DFT results

Q: What does HSE06 on r2SCAN geometries give for interstitial Ni atom at the Si-type core of the Frank partial of vacancy character in SiC in P63mc, #186 (polytype 4H, Burgers vector b = 1/4[0001], line sense ⟨11-20⟩, fault lying in (0001), best core structure located, defects 12.3 Å apart along the core) (remark: the same calculation in r2SCAN missed its lab check in Si; the clean core has a lower form, which was corrected for; the core shifts or is rebuilt, so it depends on the defects' spacing)?
A: The binding energy to the dislocation (positive = attractive) at a Fermi level 0.59 eV above the VBM is 3.84 eV and the binding energy to the dislocation (positive = attractive) at a Fermi level 2.27 eV above the VBM is 2.35 eV.

Task: estimate the r2SCAN-D4/SMD//B3LYP-D4 with no outer waters result for the aqueous conversion of [Hf(HPO4)(OH)(H2O)4]⁺ (pentagonal bipyramidal, singlet, ligand bound by 2 phosphoryl O, protonated at phosphoryl O) to [Hf(H2PO4)(OH)2(H2O)4]⁺ (pentagonal bipyramidal, singlet, ligand bound by 1 phosphoryl O, protonated at phosphoryl O ×2) (balanced by liquid water; ligand, in any protonation state: phosphate) (remark: not checked against measurements).
Answer: standard Gibbs free energy change at 25 °C 9.3 kJ mol⁻¹

Task: estimate the HSE06 result for near-interface N_O in an a-HfO2/a-InGa3Zn2O8 stack (interface 1, depth 1.1 Å into a-HfO2, 3 hafnium neighbors) (remark: one site in one model; a metastable level; includes a wider rearrangement of the stack; not converged with the cell's size; this method missed its lab check; includes rebonding).
Answer: ε_vert(+3→+4) − E_VBM(a-InGa3Zn2O8) 0.63 eV, lattice relaxation energy following the vertical +3 → +4 transition 2.14 eV and ΔQ (+4/+3) 25.0 amu^½ Å

Task: estimate the PBEsol + SOC + Landauer transport result for the (31-43) twin in WC-type WC (remark: the same calculation in r2SCAN missed its lab check on pure metals' clean boundaries).
Answer: area-specific resistance 9.34 fΩ m², average electron reflection coefficient 72.2 % and area-normalized Landauer conductance 0.07731 ×10¹⁵ S/m²

Q: What does r²SCAN give for a Ga atom (bonded to 5 O; 3.92 Å from the defect) at an O vacancy (charge 0; the missing O was bonded to 2 Ga and 1 Zn; nearest metals Ga at 1.6 Å, Ga at 1.7 Å, Zn at 2.7 Å, Ga at 3.4 Å and Zn at 3.5 Å) in amorphous 2:3:1 indium-gallium-zinc oxide (remark: such values missed their lab check; a learned potential made the glass)?
A: The ⁷¹Ga quadrupole coupling C_Q (eQV_zz/h) is -9.3 MHz and the quadrupolar asymmetry is 0.44.

Task: estimate the r2SCAN molecular dynamics result for one impact of a neutral 50 eV Ar atom on clean (100) surface of TiN (incident at 55° from the normal, on a line that passes 1.89 Å from N at the top and 1.72 Å from Ti 0.2 Å below the top, slab at 0 K, depths below the host's highest atom, negative above it) (remark: one trajectory, not a mean).
Answer: instantaneous penetration depth of the projectile at 0.8 fs -3.98 angstrom, instantaneous penetration depth of the projectile at 5 fs -3.60 angstrom, instantaneous penetration depth of the projectile at 9.2 fs -3.23 angstrom, instantaneous penetration depth of the projectile at 13.4 fs -2.86 angstrom, instantaneous penetration depth of the projectile at 17.6 fs -2.48 angstrom and instantaneous penetration depth of the projectile at 21.8 fs -2.12 angstrom

Q: What does ωB97M-V/SMD//B3LYP-D4 give for the H2O2-induced oxidation in water of the Si–Ge linkage in a Si(GeH3)(OH)F–GeH3 cluster representing SiGe (3 extra explicit H2O, [etchant] = 1 M, multistep oxidation pathway) (remark: this method missed its lab check; in ωB97M-V/SMD it lies below a neighboring minimum, so is no barrier from that side)?
A: The Gibbs free energy of the first transition state (Si-O bond formation and H transfer) relative to the separated reactants at 25 °C is 43.2 kJ mol⁻¹.

Q: What does r²SCAN give for (001) cleavage through a layer of substitutional Zr on Mo sites in MoSi2 in I4/mmm, #139 (C11b structure, 2.44 Zr per nm² or 1 per 4 primitive cells of the plane, charge-neutral cell, cleaved between atomic planes 1.33 Å apart, Si-terminated on both sides) (remark: not checked against measurements)?
A: The rigid ΔW_sep per Zr atom (doped minus pure crystal) is -0.79 eV, the peak tensile stress in unrelaxed cleavage is 33.4 GPa and the relative change in maximum cleavage stress compared with the pristine crystal is -5.5 %.

Task: estimate the one-shot HSE06 on r2SCAN+rVV10 orbitals and geometries result for a Pbcn GeO2 (001) slab model (α-PbO2 prototype, 6 cation layers, no substrate) (4.3 × 5.3 × 4.8 Å cell setting, 2×1 lateral supercell, uptake of 2 HF per 46 Å² of each surface) (remark: this method missed its lab check; sensitive to the arrangement of H; the k-mesh can miss a band edge).
Answer: ionisation energy from the bulk band edge (mean of both faces) 9.46 eV

Task: estimate the r²SCAN result for an O atom (bonded to 2 In and 1 Zn; 1.81 Å from the defect) at interstitial H (charge +1; as a hydroxyl; nearest metals In at 2.6 Å, In at 2.7 Å, In at 2.8 Å, Zn at 3.0 Å and In at 3.1 Å) in In-Zn-O in the amorphous phase (In:Zn at. ratio 1:1) (remark: such values missed their lab check; a learned potential made the glass).
Answer: oxygen-17 quadrupolar coupling C_Q 3.80 MHz and quadrupolar asymmetry 0.66

Task: estimate the HSE06 result for the Ni_Hf defect in 1T-HfS2 in P-3m1, #164.
Answer: shortest Ni–S bond length, q = 0 2.32 angstrom, off-center distance of the Ni dopant, charge state 0 0.00 angstrom, shortest Ni–S bond length, q = -1 2.34 angstrom, off-center distance of the Ni dopant, charge state -1 0.00 angstrom, shortest Ni–S bond length, q = -2 2.50 angstrom and off-center distance of the Ni dopant, charge state -2 0.00 angstrom

Task: estimate the transition-state theory on PBEsol with r2SCAN+rVV10's prefactor result for a single Au adatom at a B step (with a triangular microfacet) of Ag(111) (remark: the same calculation in r2SCAN+rVV10 missed its lab check on barriers).
Answer: k_hop,down per path (T = 25 °C) 250000 s⁻¹, k_hop,down per path (T = 100 °C) 5.6e+06 s⁻¹, k_hop,down per path (T = 250 °C) 1.9e+08 s⁻¹ and k_hop,down per path (T = 400 °C) 1.4e+09 s⁻¹

Q: What does r2SCAN on PBEsol geometries give for Zr_Ta at a ⟨100⟩-type edge dislocation in Ta in Im-3m, #229 (b = ⟨100⟩, line direction ⟨011⟩, slip plane (011), defect spacing of 9.3 Å along the line) (remark: this method missed its lab check)?
A: The defect–dislocation binding energy, positive for attraction is 1.32 eV.

Task: estimate the HSE06 on r2SCAN geometries result for an In atom (bonded to 5 O; to 6 O without the defect; 2.98 Å from the defect) at interstitial H (charge -1; as a hydroxyl; nearest metals In at 2.6 Å, In at 3.0 Å, In at 3.0 Å, In at 3.3 Å and In at 3.3 Å) in In-Zn-O in the amorphous phase (In:Zn at. ratio 5:1) (remark: such values missed their lab check, which had only other elements; a learned potential made the glass; the structure isn't a minimum in HSE06; it may ionize in a larger cell; metals trap two of the electrons, and in HSE06 such forms are almost never as stable as charge +1; includes a lasting rearrangement of the glass).
Answer: nuclear quadrupole interaction constant C_Q(¹¹⁵In) -328 MHz

Q: What does PBEsol on rescaled r2SCAN geometries give for Br bound to the Sc vacancy in Al3Sc in Pm-3m, #221 (bromine with 12 Al in its first coordination shell) (remark: not checked against measurements)?
A: The binding energy of interstitial bromine to the vacancy excluding ZPE (positive for attraction) is 2.95 eV and the E_b(Br–vacancy) for interstitial Br (positive = bound, incl. r²SCAN ZPE) is 2.95 eV.

Task: estimate the r2SCAN+rVV10 result for the band of the Si-O stretch of O bonded to Hf and Si (one mode per cell) at the reacting site after the step HfCl4 → HfCl3* + Cl* on adsorbate-free α-quartz SiO2(0001) closed by ≡Si-O-Si≡ bridges (1.4 nm² supercell) (remark: such values missed their lab check in r2SCAN+rVV10; the product may have lower forms).
Answer: harmonic frequency 1014 cm-1

Task: estimate the PBEsol on r2SCAN geometries result for vacancy-mediated palladium diffusion in RhAl in Pm-3m, #221 (replacing rhodium, with a rhodium-site vacancy as its partner) (remark: not checked against measurements; an upper bound; activation energies built on it missed their lab check).
Answer: migration energy for three-dimensional diffusion 3.51 eV and E_saddle,max (solute hops) − E_min (solute–vacancy pair) 2.82 eV

Task: estimate the r2SCAN-D4//ωB97X-D3(BJ) result for gas-phase dissociative electron capture by Mg(OH)(2,4-pentanedionate) yielding 2,4-pentanedionate and neutral Mg(OH) (acac: acetylacetonato) (remark: not checked against measurements).
Answer: thermochemical onset at 0 K 2.33 eV

Task: estimate the rev-vdW-DF2//r2SCAN+rVV10 result for the etch step *OH + *OH → *O + H2O(g) (H2O forming from OH and a neighbouring OH; once the site has reacted with 2 HCl) on clean tetragonal SrTiO3(001) with TiO2 as the outermost layer (surface unit cell of 1.21 nm²) (remark: not checked against measurements; the initial surface may have a lower form).
Answer: reaction energy to the separated products 1.73 eV and ΔE to the adsorbed final state, prior to desorption 0.65 eV

Q: What does HSE06 give for the In_Ga–V_Ga pair in GaN (spin magnetic moments of 3 and 2 μB in charge states 0 and -1, respectively) (remark: the spin is unsure; such values missed their lab check)?
A: The Franck–Condon relaxation energy in charge state 0 after a vertical transition from charge state -1 is 0.50 eV, the dimensionless Huang–Rhys coupling constant S for the defect relaxing in charge state 0 from its charge -1 geometry is 13, the effective phonon energy at charge 0, 0/-1 configuration coordinate is 31 meV, the Franck–Condon relaxation energy in charge state -1 after a vertical transition from charge state 0 is 0.53 eV, the dimensionless Huang–Rhys coupling constant S for the defect relaxing in charge state -1 from its charge 0 geometry is 13 and the effective phonon energy at charge -1, 0/-1 configuration coordinate is 33 meV.

Task: estimate the r²SCAN result for an O atom (bonded to 2 In and 2 Ga; 2.86 Å from the defect) at an O vacancy (charge 0; the missing O was bonded to 2 In and 1 Ga; nearest metals Ga at 1.6 Å, In at 2.0 Å, In at 2.6 Å, In at 3.1 Å and In at 3.4 Å) in In-Ga-O in the amorphous phase (In:Ga at. ratio 2:1) (remark: not checked against measurements; a learned potential made the glass; with the core hole its sign may differ).
Answer: initial-state contribution to the O 1s binding energy shift from the average over O atoms in the defect-free film 0.01 eV and initial-state oxygen 1s core-electron binding energy minus that of the same atom without the defect 0.04 eV

Q: What does PBEsol + Landauer transport give for a CsCl-type NiAl bicrystal with Co-for-Al substitution at its Σ5 (210)[001] symmetric tilt boundary (with 1.36 solute atoms per square nanometre) (remark: the same calculation in r2SCAN missed its lab check on pure metals' clean boundaries; what a magnetic solute adds depends strongly on the functional; the functionals differ on the solute's moment; may not be converged)?
A: The specific resistance of the spin-up channel is 1.69 fΩ m² and the specific resistance of the spin-down channel is 1.88 fΩ m².

Task: estimate the r2SCAN+rVV10 result for a short-circuited metal-insulator-metal stack (metal: W(110), insulator: wurtzite Zn0.67Mg0.33O(0001)) (8 cation planes thick, ordered alloy with zigzag chains of the rarer cation, bcc W strained to fit the film, single domain, planes counted from the interface that the polarization points away from) (remark: not checked against measurements; the electrode is strained by up to 5.7%; an interface reacted).
Answer: out-of-plane polar off-centering of cations relative to anions in cation plane 7 0.61 angstrom and out-of-plane polar off-centering of cations relative to anions in cation plane 8 0.61 angstrom

Q: What does harmonic transition-state theory on optB88-vdW//rev-vdW-DF2 give for N2H4(ad) → 2 NH2(ad) on Mo(321) (C6H6 precoverage: 1.2 nm⁻²) (1.67 nm² surface supercell) (remark: the same calculation in rev-vdW-DF2 missed its lab check on clean surfaces' barriers; no saddle was found on the path)?
A: The log10 k_f(200 °C) in s⁻¹ is 12.4, the log10 k_f(300 °C) in s⁻¹ is 12.6, the log10 k_f(400 °C) in s⁻¹ is 12.8 and the log10 of the reverse reaction rate per site in s⁻¹ at unit coverages and 300 °C is -19.6.